First-principles data

r²SCAN predicts that Zr6C4As in Cmcm has an absorptive part of the interband relative permittivity at 0.5 eV of 43, an absorptive part of the interband relative permittivity at 0.75 eV of 35, an absorptive part of the interband relative permittivity at 1 eV of 28, an absorptive part of the interband relative permittivity at 1.25 eV of 22, an absorptive part of the interband relative permittivity at 1.5 eV of 18 and an absorptive part of the interband relative permittivity at 2 eV of 15.